Compound; Space group; Case; Theory; Remark; Result
Pt; Fm-3m; (3 -1 1)-oriented surface, unreconstructed (100) vicinal; r²SCAN+rVV10 on rescaled PBEsol geometries; not checked against measurements; surface energy per unit area 2.4 J/m^2
CH₃C(O)CHC(CH₂)O on Al/Ru-terminated RuAl(110); -; -; rev-vdW-DF2; this method missed its lab check; E_f [CH₄(g)/H₂O(g)/H₂(g) reference] 3.84 eV
H-terminated Si(100)-(2×1) (one H per dimer atom) after addition of 3.4 HCl per nm²; -; recoil ejection of H from the surface, outward normal impulse on the hydrogen atom, bound to 1 surface silicon atom and recessed 2.10 Å from the highest atom, 1.18 nm² simulation cell at 0 K; r²SCAN; -; "pre-recoil H–Si bond distance between the kicked species and the surface 1.49 angstrom; Bader charge on the kicked H atom before the kick -0.61 e"
amorphous Ta2O5 with 4.7 OH per nm²; -; O atom (bonded to H and C, and to Ta of the surface) of intact adsorbed MeOH, coverage 0.79 per nm²; HSE06 ΔSCF on r²SCAN+rVV10 geometries; "its lab check passed, but had no case like this; one small patch, and a learned potential made the glass; the surface is metastable, as it has a lower form"; "O 1s core-level binding energy (CLBE, from the surface's pre-adsorption vacuum level, aligned to one measured peak) 538.84 eV; O 1s CLS relative to the substrate component 3.53 eV"
C; Fd-3m; B on C's site next to Be on C's site, charge 0, spin 1/2, about Cs symmetry, nucleus: C with 3 C at 1.49 to 1.54 Å and 1 Be at 1.60 Å, 2.76 Å from the atom with the most spin, mean of 2 alike; r²SCAN on HSE06 geometries; "probably depends on the cell's size; in a test radical the isotropic part was over 25% off the all-electron value"; "carbon-13 contact hyperfine coupling 8.91 MHz; b(¹³C) (where A∥ = a + 2b) 6.63 MHz"
Ni₂Si; Pnma; vacancy-mediated migration of Hf, substitutional on the Ni site, paired with a Ni vacancy, b < a < c setting; RPBE on r²SCAN geometries; "not checked against measurements; activation energies built on it missed their lab check"; "diffusion barrier along [100] 1.75 eV; upper limit of the migration energy within the (001) plane 1.80 eV; upper limit on the migration energy for diffusion in all three dimensions 2.05 eV; highest saddle-point energy for solute jumps, relative to the most stable solute–vacancy pair 1.80 eV"
alpha-Al2O3; R-3c; C on Al's site next to Cl on O's site, charge 0; r²SCAN; -; "Bader effective charge of an individual Al atom at a distance of 3.0 Å from the defect center 2.50 e; Bader effective charge of an individual Al atom at a distance of 3.2 Å from the defect center 2.52 e; Bader effective charge of an individual O atom at a distance of 3.3 Å from the defect center -1.64 e; Bader effective charge of an individual Al atom at a distance of 3.4 Å from the defect center 2.51 e; Bader effective charge of an individual Al atom at a distance of 4.1 Å from the defect center 2.51 e; Bader effective charge of an individual Al atom at a distance of 4.2 Å from the defect center 2.51 e"
WSSe (S-W-Se upward) sliding atop WSSe (Se-W-S upward) from AbA BcB to AbA CaC stacking; -; out-of-plane pressure of 2 GPa, stacking labeled bottom to top, anions in uppercase; rev-vdW-DF2; "not checked against measurements; sensitive to the choice of valence shells"; "formation energy of a shear domain wall within the FK model 1.310 eV/nm; Frenkel-Kontorova tensile soliton energy 2.062 eV/nm; tensile domain wall width (Frenkel-Kontorova model) 4.83 nm"